First-principles data

compound & space group & case & method & result \\
\hline
GaInSeTe & Ima2 & (001) biaxial strain, ε = -0.75% & MACE-MPA-0 (machine-learned potential) & strain energy 0.546 meV atom⁻¹; avg. in-plane stress (+ = tension) -0.401 GPa \\
Zn4S2SeTe & P3m1 & [0001] axis strained by +4.5%, remaining dimensions unchanged & PET-OMat-S (machine-learned potential) & strain energy 15.44 meV atom⁻¹; uniaxial stress (+ tensile, − compressive) 4.548 GPa \\
ScTlF4 & P4/mmm & [001] axis strained uniaxially by +3% & PET-MAD-S 1.6 (machine-learned potential) & strain energy 3.469 meV atom⁻¹; uniaxial stress (+ tensile, − compressive) 1.975 GPa \\
Bi4SnTe7 & P-3m1 & (0001) biaxial strain, ε = +1.2% & GFN1-xTB (tight binding) & strain energy 1.377 meV atom⁻¹; avg. in-plane stress (+ = tension) 0.627 GPa \\